We ran G0W0@ωB97X-D3(BJ)//ωB97X-D3(BJ) on gaseous Te(SiMe3) (name: (trimethylsilyl)tellurium) (remark: not checked against measurements) and found that its binding energy of occupied level 1 (counted from the highest, with levels of like energy grouped) is 7.9 eV, its binding energy of occupied level 2 (counted from the highest, with levels of like energy grouped) is 8.3 eV, its binding energy of occupied level 3 (counted from the highest, with levels of like energy grouped) is 9.2 eV, its binding energy of occupied level 4 (counted from the highest, with levels of like energy grouped) is 9.6 eV, its binding energy of occupied level 5 (counted from the highest, with levels of like energy grouped) is 9.9 eV and its binding energy of occupied level 6 (counted from the highest, with levels of like energy grouped) is 11.3 eV. When Ga on As's site next to a vacancy of As in zinc-blende GaAs (space group F-43m) (charge +2, spin 1/2, about Cs symmetry, nucleus: Ga with 4 As at 2.45 to 2.47 Å, 6.15 Å from the atom with the most spin, mean of 2 alike) is calculated with HSE06 (remark: probably depends on the cell's size), the net spin on the atom (in its Voronoi cell) is 0.019 electrons, the net s spin on the atom (in its PAW sphere) is 0.002 electrons, the net p spin on the atom (in its PAW sphere) is 0.013 electrons and the net d spin on the atom (in its PAW sphere) is 0.004 electrons.